trigonal LaScCu₂O₄ (space group P3̄m1) (on the lattice of YScCu2O4) was studied in r2SCAN meta-GGA, where its mean clamped-ion dielectric constant equals 5.429, its long-wavelength refractive index n∞ averaged over polarisation directions equals 2.330 and its birefringence Δn (ne − no) equals -0.139.
Within r2SCAN meta-GGA, monoclinic Al₃AsTe₂ (space group C2/m) is found to have a mean atomic volume of 22.5 Å³ per atom.
Within DFT (PBEsol), MoIrGe (space group Imma) is found to have a formation energy of -0.11 eV atom⁻¹.
cubic TiNiCo₄ (space group F4̄3m) was studied in EAM (force field) (remark: without LO-TO splitting), where its top zone-centre optical mode equals 451 cm-1.
monoclinic Ta₅Ru (space group C2/m) was studied in WC, where its electronic DOS in a window of about ±0.2 eV centered on the Fermi energy equals 0.694 states/eV per atom.
ZrTiSe4Br4 (space group C2) was studied in HSE06+D3(BJ), where its calculated band-gap energy equals 1.69 eV.
rhombohedral ZnSiN₂ (space group R3̄m) was studied in PET-OMat-S (machine-learned potential) (remark: without LO-TO splitting), where its top zone-centre optical mode equals 710 cm-1.
monoclinic CsKH₂S₂ (space group Pm) (+1% biaxial strain in the (100) plane) was studied in r2SCAN meta-GGA, where its εs equals 8.8.
orthorhombic FeRuIr₆ (space group Cmmm) was studied in r2SCAN+SOC (remark: not the ground state), where its magnetic moment per atom equals 0.45 μ_B/atom.
B2 AuMg (space group Pm-3m) (+2.25% biaxial strain in the (001) plane, other dimensions held) was studied in r2SCAN+SOC, where its calculated band-gap energy equals 0.00 eV.
Within SCAN, monoclinic VSnS₃Se (space group Pm) (remark: doubtful: it includes the strain energy of another functional's geometry) is found to have a formation energy of -0.61 eV atom⁻¹.
orthorhombic BaPbSn₂F₈ (space group Imm2) was studied in DFT (PBEsol), where its εs equals 19.5.
Within HSE06 hybrid DFT, rhombohedral B₄N₂PAs (space group R3m) is found to have a calculated band-gap energy of 0.64 eV.
tetragonal Mg₃BN₃ (space group P4/mmm) (+1% biaxial strain in the (001) plane) was studied in mBJ, where its calculated direct gap Eg,dir equals 1.291 eV.
Within PET-OMat-S (machine-learned potential), orthorhombic VRh₂Pt (space group Ama2) is found to have an arithmetic mean of the Voigt and Reuss shear moduli of 106.3 GPa, a VRH-averaged elastic modulus E of 277.9 GPa, a polycrystalline Poisson's ratio ν (Hill average) of 0.307, a polycrystalline longitudinal sound velocity of 5.360 km/s, a S-wave velocity of the polycrystalline material of 2.826 km/s and an elastic Debye temperature θD of 389.5 K.
Within PET-OMAD-S (machine-learned potential), orthorhombic La₂PtZn (space group Amm2) (remark: doubtful: it relaxed to a cell whose proportions differ from the given one's by over 8%) is found to have a formation energy of -0.76 eV atom⁻¹.
triclinic CdAgGaSe₂S (space group P1) was studied in GW (G₀W₀@r2SCAN), where its calculated band-gap energy equals 1.05 eV.
trigonal BaLuPd₂P₂ (space group P3̄m1) was studied in r2SCAN meta-GGA, where its formation energy equals -1.22 eV atom⁻¹.
Within GFN1-xTB (tight binding), trigonal Ge₃C (space group P3m1) is found to have a mean atomic volume of 19.4 Å³ per atom.
Within HSE06 hybrid DFT, In3Sn2 (space group P-3m1) is found to have a mean atomic volume of 29.1 Å³ per atom.
Within DFT (PBEsol), K3NaN4I2 (space group Cm) is found to have an electronic DOS in a window of about ±0.2 eV centered on the Fermi energy of 0.615 states/eV per atom, an arithmetic mean of the Voigt and Reuss shear moduli of 6.53 GPa, a VRH-averaged elastic modulus E of 16.84 GPa, a polycrystalline Poisson's ratio ν (Hill average) of 0.290, a polycrystalline longitudinal sound velocity of 2.792 km/s and a S-wave velocity of the polycrystalline material of 1.517 km/s.
Within r2SCAN-L, D022 TiAl₃ is found to have a mean atomic volume of 15.5 Å³ per atom.
Within HSE06 hybrid DFT, hexagonal NbB₂ (space group P6₃/mmc) (remark: without LO-TO splitting) is found to have a top zone-centre optical mode of 893 cm-1.
LuMn2Si2 (space group I4/mmm) was studied in MACE-MPA-0 (machine-learned potential), where its mean atomic volume equals 15.2 Å³ per atom.
rhombohedral MgHg₄S₅ (space group R3m) was studied in HSE06 hybrid DFT, where its electron band mass equals 0.09 m0.
hexagonal close-packed Zn (started as hcp) was studied in r2SCAN meta-GGA, where its electronic DOS in a window of about ±0.2 eV centered on the Fermi energy equals 0.173 states/eV per atom, its average Fermi velocity equals 15.17 10⁵ m/s, its direction-averaged ωp equals 9.239 eV, its ab-plane unscreened plasma frequency equals 8.525 eV, its free-carrier plasma energy in the c direction equals 10.52 eV and its orientation-averaged ρλ product equals 9.483 10⁻¹⁶ Ω m². In the lab, Zn (P63/mmc) shows a plasma energy of 10 eV and a plasma energy of 10.01 eV.
Within evGW0@r2SCAN, rhombohedral CdSiS₃ (space group R3̄) is found to have a calculated direct gap Eg,dir of 2.805 eV.
orthorhombic GeCu₂O₄ (space group Fddd) (-1% biaxial strain in the (110) plane) was studied in HSE06 hybrid DFT, where its magnetic moment per atom equals 0.00 μ_B/atom.
Within r2SCAN meta-GGA, Ge5C3 (space group Cm) (-1% biaxial strain in the (001) plane) is found to have an electronic DOS in a window of about ±0.2 eV centered on the Fermi energy of 0.110 states/eV per atom, a total energy per atom referenced to zero strain of 2.012 meV atom⁻¹ and a mean in-plane stress (negative in compression) of -2.226 GPa.
Within r2SCAN meta-GGA, cubic Ba₂AuSb (space group Fm3̄m) (remark: without LO-TO splitting) is found to have a top zone-centre optical mode of 97 cm-1.
Ti2FeH2 (space group I4/mmm) was studied in HISS, where its elastic stiffness c33 equals 327.4 GPa, its elastic stiffness c44 equals 124.0 GPa, its polycrystalline Poisson's ratio ν (Hill average) equals 0.235, its polycrystalline longitudinal sound velocity equals 8.039 km/s, its S-wave velocity of the polycrystalline material equals 4.733 km/s and its elastic Debye temperature θD equals 746.2 K.
Within PET-MAD-S 1.6+D3(BJ) (machine-learned potential), tetragonal Cs₂TaSCl₅ (space group I4mm) is found to have a formation energy of -1.97 eV atom⁻¹.